Computed values

At the r²SCAN level, monoclinic AmNbO4 [P2/c] shows a net spin moment of 0.0 μB/atom. At the r²SCAN level, rhombohedral SrIr2CuGa4 [R-3m] shows a mean Sr Bader volume of 20.2 Å³, a mean Ir Bader volume of 23.8 Å³, a mean Cu Bader volume of 11.2 Å³ and a mean Ga Bader volume of 16.2 Å³.